Calculated properties

According to r2SCAN+U, monoclinic Mn₂CrSbO₆ (P2₁/c, no. 14) (at 600 K) has a frequency below which heat is carried (50%) of 66 cm-1 and a frequency below which heat is carried (90%) of 326 cm-1.

According to r²SCAN, cubic Hf₃Ni₃As₄ (I4̄3d, no. 220) (at 300 K) has a frequency below which heat is carried (50%) of 37 cm-1 and a frequency below which heat is carried (90%) of 119 cm-1.